Calculated properties

isolated neutral Br–Bi atom pair, lowest-energy state found, with respect to the isolated atoms by scalar-relativistic PBE0 (remark: not checked against measurements) → E_int at R = 0.8 Å 671.2 eV, E_int at R = 0.9 Å 415.5 eV, E_int at R = 1 Å 262.8 eV
an interstitial O2 molecule in amorphous Ga2O3, mean over sites beside voids, Fermi level at the conduction band minimum, against O2 gas by HSE06 (remark: a learned potential made the glass; not checked against measurements, and a related check on crystals missed; without dispersion) → E_f (q = 0) 0.90 eV, E_f (q = -1) 0.00 eV, E_f (q = -2) -1.15 eV
V_Ti on the Si-terminated C54 TiSi2(111) surface, ideal cut, with a the shortest axis and c the longest by r2SCAN (remark: not checked against measurements; uses lower magnetic states in which it wasn't relaxed; another, rearranged cut of this plane is lower) → effective formation energy (stoichiometric bulk reference, 300 °C) 1.12 eV
bare Mo(110), tricarbonyl(cycloheptatriene)molybdenum adsorbed on a full inhibitor layer of butylphosphonic acid (bound by BuPO3H2 → PC4H10O3* + ½ H2; 5.9 per nm²), 1.54 nm² cell, gas at 10 Pa by transition-state theory on rev-vdW-DF2//r2SCAN+rVV10 (remark: not checked against measurements; with estimated vibrations) → log10 of the equilibrium fractional coverage of the molecular (non-dissociated) precursor state at 250 °C, ignoring its reactions -10.8
monoclinic HfO2, carbon-on-hafnium substitution (C_Hf), charge state -4, off-site C (interstitial–vacancy-like), free-carrier scattering neglected, defect concentration 1×10²⁰ cm⁻³, 300 K, RTA by HSE06 (partly with r2SCAN force constants) + T-matrix and Boltzmann transport (remark: the same calculation in r2SCAN missed its lab check on dopants that give free carriers; the defect's scattering is probably a little low; the host's anharmonic force constants fit less well than usual) → ν at 50% cumulative κL 2.0 THz, MFP below which phonons contribute 50% of the lattice thermal conductivity 29 nm
Al2O3 with an amorphous structure, one Kr atom, at the top of the barrier for crossing a ring of 5 Al and 5 O at one periodic cell's bottleneck, centred 1.26 Å from the nearest atom of the undisturbed structure, closest gas–glass contact Kr–O 2.41 Å by r2SCAN+rVV10 (remark: a learned potential made the glass; bonds of the glass change) → Bader topological charge of Kr -0.07 e, largest single-atom displacement of the glass network 1.50 Å, strain energy stored in the glass 3.06 eV, strain energy not recovered on removing the gas 0.64 eV
gas-phase reaction TeH(SiMe3) → TeH + SiMe3 by ωB97M-V//PBE0-D3(BJ) (remark: spin-orbit coupling is treated only roughly) → reaction enthalpy for bond cleavage at 298 K 284.6 kJ/mol, reaction Gibbs free energy at 298 K and 1 bar 242 kJ/mol, reaction Gibbs free energy at 500 K and 1 bar 213 kJ/mol, reaction Gibbs free energy at 700 K and 1 bar 185 kJ/mol
layered hexagonal (held flat) AlN with Sc on 50% of the cation sites, with the dopants filling adjacent basal planes in turn, stress-free, Al24Sc24N48 cell by r2SCAN+rVV10 → unit-cell edge length a 3.555 Å, c-axis lattice parameter 4.240 Å
TiRe (Pm-3m), r2SCAN-relaxed structure by r2SCAN+SOC → resistivity–mean free path product, constant-λ approximation 6.65 ×10⁻¹⁶ Ω m²
cleavage of the Si–Si bond in the Si cluster model SiH2(OH)-SiH3 by aqueous HF2⁻, 1 M etchant, 3 more waters treated explicitly, associative channel, distinct from the lowest-lying path found by r2SCAN-D4/SMD//B3LYP-D4 (remark: this method missed its lab check) → overall free-energy barrier ΔG‡ (25 °C, largest climb from the reactants or any earlier minimum) 59.7 kJ/mol
polar orthorhombic (Pca21) Hf0.25Zr0.75O2 with Sr on 3.12% of the cation sites and compensating vacancies on 1.56% of the O sites, stress-free, one quasi-random Zr24Hf7SrO63 cell, single domain, axis 1 the long one and 3 along the polarization as counted from fluorite by PBEsol (remark: not checked against measurements) → piezoelectric coefficient d33 -2.4 pm/V, piezoelectric coefficient d31 -1.8 pm/V, piezoelectric coefficient d32 -3.4 pm/V, piezoelectric coefficient d15 -3.0 pm/V, piezoelectric coefficient d24 8.4 pm/V, d33,f of a substrate-clamped film along the c axis -4.13 pm/V
(0001) surface of β-Si3N4 with NH2 and NH coverages of 6.0 and 6.0 nm⁻², Hf atom (in HfI3; bonded to 3 I, and to 4 N of the surface) of the adsorbed product of the step N-H* + HfI4 → N-HfI3* + HI, coverage = 0.67/nm2 by r2SCAN+rVV10 (remark: the product may have lower forms) → minimum Hf–I bond length 2.87 Å, maximum Hf–I bond length 3.06 Å, shortest adsorbate–surface Hf–N distance 2.08 Å, maximum Hf–N bond distance to the substrate 2.50 Å, vertical position with respect to the top non-H surface atom prior to adsorption 0.6 Å